DFT results

hexagonal Ta2GaC (0001) with a fcc Pt (111) overlayer
functional: r2SCAN+rVV10
work of separation (WoS): 6.21 J m-2
shortest distance across the interface: 2.52 Å
contact potential difference Φ(Pt) − Φ(Ta2GaC): 0.791 eV

Bi (0001)/MgWO4 (010)
functional: r2SCAN+rVV10
remark: this method failed a lab check: a work of adhesion's change between two substrates
interfacial cleavage energy: 0.280 J m-2
adhesion energy W_ad (capped at twice the metal's surface energy): 0.278 J m-2
θ_c: 96.1 °

monolayer GaSe on Zn(0001)
functional: r2SCAN+rVV10
energy per unit area to separate the interface into unrelaxed slabs: 0.352 J m-2
sheet-to-surface distance: 3.32 Å
work function Φ of the contact: 4.19 eV
sheet-induced vacuum level shift: -0.154 eV

cubic Cu3TaSe4 (100) with a monoclinic Pd7Se2 (001) overlayer
functional: r2SCAN+rVV10
remark: this method failed a lab check: work of separation
work of separation (WoS): 1.29 J m-2